formula  symmetry  theory  density of states within about 0.2 eV of the Fermi energy [states/eV per atom]
Sc3AgZn2  P-3m1  LDA  0.971